Simulation summary

| formula | symmetry | functional | result | expt. |
|---|---|---|---|---|
| Zr$_4$Ta$_2$C$_5$ | C2/m | PBEsol | crystallographic density D$_x$ 9.04 g/cm3; decomposition energy (negative if stable) -15 meV/atom; D(E$_F$) 0.27 per eV per atom | - |
| Ruddlesden-Popper Sr$_4$Fe$_3$O$_{10}$ | - | r2SCAN+U | crystallographic density D$_x$ 5.45 g/cm3; decomposition energy (negative if stable) -2 meV/atom; D(E$_F$) 0.10 per eV per atom | - |
| LaAg$_4$Zn$_2$ | I4/mmm | r2SCAN | crystallographic density D$_x$ 8.73 g/cm3; decomposition energy (negative if stable) 27 meV/atom; cohesive energy 2.82 eV per atom; D(E$_F$) 0.47 per eV per atom | - |
| LuMgCuAs$_2$ | P3m1 | r2SCAN | crystallographic density D$_x$ 6.89 g/cm3; decomposition energy (negative if stable) 28 meV/atom; cohesive energy 4.05 eV per atom | - |
| ordered Hf$_{0.5}$Ti$_{0.5}$O$_2$ | P2$_1$2$_1$2 | r2SCAN+rVV10 | crystallographic density D$_x$ 7.20 g/cm3; decomposition energy (negative if stable) 45 meV/atom; cohesive energy 7.41 eV per atom | Hf0.5Ti0.5O2 (Pbcn): density = 7.21 g/cm³ |
| SmMnB$_4$ | Pbam | r2SCAN | crystallographic density D$_x$ 6.77 g/cm3; decomposition energy (negative if stable) -4 meV/atom; D(E$_F$) 0.26 per eV per atom | - |
| YMgAg | P$\bar{6}$2m | r2SCAN | crystallographic density D$_x$ 5.23 g/cm3; decomposition energy (negative if stable) -25 meV/atom; cohesive energy 3.19 eV per atom; D(E$_F$) 0.80 per eV per atom | - |
| NbRu$_2$Pt | P4/mmm | r2SCAN+rVV10 | crystallographic density D$_x$ 13.90 g/cm3; decomposition energy (negative if stable) -15 meV/atom; cohesive energy 7.01 eV per atom; D(E$_F$) 0.69 per eV per atom | - |
| Ta4GaC3 | P63/mmc | r2SCAN | crystallographic density D$_x$ 13.58 g/cm3; decomposition energy (negative if stable) -8 meV/atom; cohesive energy 7.85 eV per atom; D(E$_F$) 0.30 per eV per atom | - |
| Mg$_{26}$BeSe$_{27}$ | Fm$\bar{3}$m | B3LYP | crystallographic density D$_x$ 4.08 g/cm3; decomposition energy (negative if stable) 156 meV/atom | - |
| Ni3Sn4 | C2/m | PBEsol | crystallographic density D$_x$ 8.84 g/cm3; decomposition energy (negative if stable) -15 meV/atom; D(E$_F$) 0.40 per eV per atom | density = 8.65 g/cm³ (298 K) |
| CaSnF$_6$ | R$\bar{3}$ | r2SCAN+rVV10 | crystallographic density D$_x$ 3.78 g/cm3; decomposition energy (negative if stable) -71 meV/atom; cohesive energy 4.73 eV per atom | - |
| Ti$_2$FeCoSb$_2$ | R3m | r2SCAN | crystallographic density D$_x$ 7.28 g/cm3; decomposition energy (negative if stable) 33 meV/atom; cohesive energy 4.46 eV per atom; D(E$_F$) 0.43 per eV per atom | - |
| ErRh4Ge6 | #121 | r2SCAN | crystallographic density D$_x$ 8.81 g/cm3; decomposition energy (negative if stable) 31 meV/atom; D(E$_F$) 0.30 per eV per atom | - |
| anti-CdCl2-type Y$_2$C | - | r2SCAN | crystallographic density D$_x$ 4.53 g/cm3; cohesive energy 5.71 eV per atom; D(E$_F$) 0.413 per eV per atom | - |
| Sr$_3$CdV$_{12}$O$_{32}$ | C2/m | r2SCAN+U | crystallographic density D$_x$ 3.76 g/cm3; decomposition energy (negative if stable) 19 meV/atom | - |
| AlMoO$_4$ | Cmmm | r2SCAN+U | crystallographic density D$_x$ 5.17 g/cm3 | - |
| ordered AgGa$_{0.5}$Al$_{0.5}$Te$_2$ | I$\bar{4}$ | r2SCAN | crystallographic density D$_x$ 5.56 g/cm3; decomposition energy (negative if stable) 1 meV/atom; cohesive energy 3.04 eV per atom | - |
| Y$_2$MnCo$_2$ | Immm | r2SCAN | crystallographic density D$_x$ 6.18 g/cm3; decomposition energy (negative if stable) 59 meV/atom; cohesive energy 4.26 eV per atom; D(E$_F$) 0.50 per eV per atom | - |
| TaCuAl | Amm2 | r2SCAN | crystallographic density D$_x$ 10.47 g/cm3; decomposition energy (negative if stable) 36 meV/atom; cohesive energy 5.44 eV per atom; D(E$_F$) 0.40 per eV per atom | - |
| AgGaTeSe | I2$_1$2$_1$2$_1$ | r2SCAN | crystallographic density D$_x$ 5.76 g/cm3; decomposition energy (negative if stable) 14 meV/atom; cohesive energy 3.05 eV per atom | - |
| YCrO$_4$ | I4$_1$/amd | r2SCAN+U | crystallographic density D$_x$ 4.31 g/cm3; decomposition energy (negative if stable) -8 meV/atom | - |
| Zr9W4B | P63/mmc | r2SCAN | crystallographic density D$_x$ 9.33 g/cm3; decomposition energy (negative if stable) 58 meV/atom; cohesive energy 6.49 eV per atom; D(E$_F$) 0.71 per eV per atom | - |
| Fe$_5$Ge$_2$ | R$\bar{3}$m | r2SCAN | crystallographic density D$_x$ 8.12 g/cm3; decomposition energy (negative if stable) 81 meV/atom; cohesive energy 4.43 eV per atom; D(E$_F$) 0.47 per eV per atom | - |